rhombohedral Ca3MoO6 (R-3)
functional: HSE
theoretical band gap: 4.10 eV

monoclinic Rh3Pt4Pd (C2/m)
functional: GGA-PBEsol
electronic DOS in a window of about ±0.4 eV centered on the Fermi energy: 1.581 states/eV per atom

half-Heusler ZrIrAs, (110) surface plane, 12.9 Å film
functional: HSE
theoretical band gap: 0.35 eV

PoSe3 (Im-3m), (001) surface, 14.7 Å film
functional: GGA-PBEsol
specific surface energy: 0.25 J/m2

Ag3CuAl2, (110)-oriented slab, about 9 Å thick (on the ordered crystal's own axes), with Pt for the outermost Ag
functional: GGA-PBEsol
remark: doubtful
vacuum work function: 4.63 eV

tetragonal Ag2Zn2Sn (P4/mbm)
functional: r²SCAN
unit-cell edge length a: 7.810 angstrom
lattice parameter c: 2.977 angstrom

V3Pd2 (I4/mmm), Ti substituting for V (13-fold site), 1 in 15
functional: GGA-PBEsol
electronic DOS in a window of about ±0.4 eV centered on the Fermi energy: 0.900 states/eV per atom

monoclinic Y4RuIr (C2/c), neutral vacancy on the Y sublattice (V_Y) (12-fold site), 24-atom cell, from the pure elements
functional: PET-OMat-S (machine-learned potential)
ΔEf: 2.27 eV

tetragonal MoAl (P4/nmm), (100) surface plane, 4.8 Å film
functional: HSEsol
vacuum work function: 4.05 eV

rhombohedral Co2NiAl4 (R3m), (11-20) surface plane, 6.8 Å film
functional: r²SCAN
specific surface energy: 1.71 J/m2

orthorhombic Sr3CaO4 (Cmmm)
functional: DSH
theoretical maximum gap around the Fermi energy: 6.472 eV
theoretical electronic gap between occupied and empty levels: 6.472 eV

tetragonal ZrAgZn2 (P4/mmm)
functional: GGA-PBEsol
electronic DOS in a window of about ±0.4 eV centered on the Fermi energy: 0.544 states/eV per atom

rhombohedral LaCrAs2 (R-3m)
functional: r²SCAN
unit-cell edge length a: 4.073 angstrom
lattice parameter c: 18.57 angstrom
mass per unit volume: 6.363 g/cm^3
mean NN distance: 2.737 angstrom
shortest nearest-neighbor distance: 2.646 angstrom

orthorhombic RbBeF3 (P2_12_12_1), (001) surface plane, 18.8 Å film
functional: r²SCAN
E_vac − E_VBM: 7.79 eV

monoclinic Ga4Al4P7As (Cm)
functional: GGA-PBEsol
theoretical maximum gap around the Fermi energy: 1.327 eV
theoretical electronic gap between occupied and empty levels: 1.327 eV

orthorhombic SiS (Cmc2_1), nanosheet, 4 layers
functional: DFT-LDA
remark: doubtful: the cells may differ in a second way, such as a distortion that only some of them made, so their differences needn't come from the stated change
E_vac − E_VBM: 5.04 eV